Computed values

According to r2SCAN+rVV10, the reaction MoO2(acac)2 → MoO(acac)2* + O* (MoO2(acac)2 = bis(acetylacetonato)dioxomolybdenum) at a full inhibitor layer of acetic acid (bound by AcOH → C2H3O2* + ½ H2; 7.4 per nm²), less one molecule per cell, on W(110) (clean surface) (cell footprint 1.48 nm²) (remark: not checked against measurements; the inhibitors move aside, over an unknown barrier) has a reaction energy with the products still adsorbed, referenced to the separated reactants of -1.14 eV.
At the HSE06-D3(BJ)//r2SCAN+rVV10 level, the reaction [C6H6N]* + Hf(NO3)4 → NO3* + [C6H6N]Hf(NO3)3 at a full inhibitor layer of aniline (bound by aniline + OH* → C6H6N* + H2O; 4.2 per nm²) on a-HfO₂ slab with 6.7 surface OH per nm² (cell footprint 1.19 nm²) (remark: not checked against measurements; one patch of a glass that a learned potential made) shows a reaction energy with the products still adsorbed, referenced to the separated reactants of -0.76 eV and a ΔE, separated reactants → separated products of 0.95 eV.